DFT results

Task: estimate the r2SCAN ΔSCF on r2SCAN+rVV10 geometries result for a Xe atom (in FXe; bonded to F, and to O of the surface) of reacted XeF2 (split into FXe (on O) and F (on Si)) on dried non-crystalline SiO$_2$ with strained, surface-exposed Si and free OH at an areal density of 1.4 nm⁻² (coverage 0.69 per nm²) (remark: not checked against measurements; one small patch, and a learned potential made the glass; the surface is metastable, as it has a lower form; other products may be lower).
Answer: Xe 3d5/2 initial-state shift vs. Xe bound to 2 F in XeF$_2$(g) -0.01 eV